With r2SCAN+rVV10, we obtain for polar Pca2₁ ZrO2 containing La on 6.25% of cation sites together with compensating O-site vacancies on 1.56% of O sites ((111) film at +1% biaxial strain, one quasi-random Zr30La2O63 cell, uniform polarization reversal with oxygen crossing the cation planes, through Pbcm) (remark: this method missed its lab check; real films switch at far lower fields) an intrinsic switching field from the maximum slope of the energy path, forward of 15.5 MV/cm and a backward-switching intrinsic E_c, from the steepest gradient of the energy–polarization path of 14.1 MV/cm.
Calculations on wurtzite-type AlN with gallium substituted on 16.7% and yttrium on 16.7% of the cation sites (stress-free, one quasi-random Al32Ga8Y8N48 cell, uniform polarization reversal through the layered hexagonal structure) with PBEsol (remark: the same calculation in r2SCAN+rVV10 missed its lab check; real films switch at far lower fields) yield an intrinsic switching field from the maximum slope of the energy path, forward of 25.2 MV/cm and a backward-switching intrinsic E_c, from the steepest gradient of the energy–polarization path of 25.2 MV/cm.
With r2SCAN, we obtain for Al- and Ta-codoped o-ZrO2 (Pca2₁), Al at 6.25% and Ta at 6.25% of the cation sublattice ((001) film at 0% biaxial strain, one quasi-random Zr28Al2Ta2O64 cell, uniform polarization reversal with oxygen crossing the cation planes, through Pbcm) (remark: the same calculation in r2SCAN+rVV10 missed its lab check; real films switch at far lower fields) an intrinsic switching field from the maximum slope of the energy path, forward of 15.8 MV/cm and a backward-switching intrinsic E_c, from the steepest gradient of the energy–polarization path of 16.8 MV/cm.
Calculations on wurtzite-type AlN with magnesium substituted on 16.7% and silicon on 16.7% of the cation sites ((0001) film at +1% biaxial strain, one quasi-random Al32Mg8Si8N48 cell, uniform polarization reversal through the layered hexagonal structure) with r2SCAN (remark: the same calculation in r2SCAN+rVV10 missed its lab check; real films switch at far lower fields) yield an intrinsic switching field from the maximum slope of the energy path, forward of 35.7 MV/cm and a backward-switching intrinsic E_c, from the steepest gradient of the energy–polarization path of 35.9 MV/cm.
With r2SCAN, we obtain for polar orthorhombic (Pca21) Hf0.75Zr0.25O2 with Gd on 12.5% of the cation sites and compensating vacancies on 3.12% of the O sites (stress-free, one quasi-random Hf21Zr7Gd4O62 cell, uniform polarization reversal with the polar and spacer layers swapping roles) (remark: the same calculation in r2SCAN+rVV10 missed its lab check; real films switch at far lower fields) an intrinsic switching field from the maximum slope of the energy path, forward of 9.2 MV/cm and a backward-switching intrinsic E_c, from the steepest gradient of the energy–polarization path of 1.6 MV/cm.
Calculations on Sr- and Mo-codoped o-HfO2 (Pca2₁), Sr at 3.12% and Mo at 3.12% of the cation sublattice (stress-free, one quasi-random Hf30SrMoO64 cell, uniform polarization reversal with the polar and spacer layers swapping roles) with r2SCAN (remark: the same calculation in r2SCAN+rVV10 missed its lab check; another path to the same state is lower; real films switch at far lower fields) yield an intrinsic switching field from the maximum slope of the energy path, forward of 17.4 MV/cm and a backward-switching intrinsic E_c, from the steepest gradient of the energy–polarization path of 9.6 MV/cm.
Calculations on polar orthorhombic (Pca21) Hf0.25Zr0.75O2 with Al on 6.25% of the cation sites and compensating vacancies on 1.56% of the O sites (stress-free, one quasi-random Zr23Hf7Al2O63 cell, uniform polarization reversal with oxygen crossing the cation planes, through Pbcm) with r2SCAN+rVV10 (remark: this method missed its lab check; real films switch at far lower fields) yield an intrinsic switching field from the maximum slope of the energy path, forward of 16.7 MV/cm and a backward-switching intrinsic E_c, from the steepest gradient of the energy–polarization path of 13.3 MV/cm.
With PBEsol, we obtain for w-AlN with 6.25% Zr and 2.08% compensating vacancies on the cation sublattice ((0001) film at -2% biaxial strain, one quasi-random Al44Zr3N48 cell, uniform polarization reversal through the layered hexagonal structure) (remark: the same calculation in r2SCAN+rVV10 missed its lab check; real films switch at far lower fields) an intrinsic switching field from the maximum slope of the energy path, forward of 35.4 MV/cm and a backward-switching intrinsic E_c, from the steepest gradient of the energy–polarization path of 35.4 MV/cm.
With r2SCAN+rVV10, we obtain for La- and Nb-codoped o-HfO2 (Pca2₁), La at 6.25% and Nb at 6.25% of the cation sublattice ((001) film at 0% biaxial strain, one quasi-random Hf28La2Nb2O64 cell, uniform polarization reversal through the tetragonal structure) (remark: this method missed its lab check; real films switch at far lower fields) an intrinsic switching field from the maximum slope of the energy path, forward of 12.8 MV/cm and a backward-switching intrinsic E_c, from the steepest gradient of the energy–polarization path of 14.1 MV/cm.
Calculations on HfO2 in the polar orthorhombic Pca2_1 structure with S substituted on 6.25% of the anion sites (stress-free, Hf32O60S4 cell, uniform polarization reversal with oxygen crossing the cation planes, through Pbcm) with LDA (remark: the same calculation in r2SCAN+rVV10 missed its lab check; real films switch at far lower fields) yield an intrinsic switching field from the maximum slope of the energy path, forward of 12.9 MV/cm and a backward-switching intrinsic E_c, from the steepest gradient of the energy–polarization path of 12.9 MV/cm.
With r2SCAN+rVV10, we obtain for wurtzite-type GaN with magnesium substituted on 8.33% and silicon on 8.33% of the cation sites ((0001) film at 0% biaxial strain, one quasi-random Ga40Mg4Si4N48 cell, uniform polarization reversal through the layered hexagonal structure) (remark: this method missed its lab check; real films switch at far lower fields) an intrinsic switching field from the maximum slope of the energy path, forward of 44.2 MV/cm and a backward-switching intrinsic E_c, from the steepest gradient of the energy–polarization path of 42.8 MV/cm.
With r2SCAN+rVV10, we obtain for Al- and W-codoped o-ZrO2 (Pca2₁), Al at 6.25% and W at 3.12% of the cation sublattice (stress-free, one quasi-random Zr29Al2WO64 cell, uniform polarization reversal with oxygen crossing the cation planes, through Pbcm) (remark: this method missed its lab check; real films switch at far lower fields) an intrinsic switching field from the maximum slope of the energy path, forward of 12.3 MV/cm and a backward-switching intrinsic E_c, from the steepest gradient of the energy–polarization path of 12.7 MV/cm.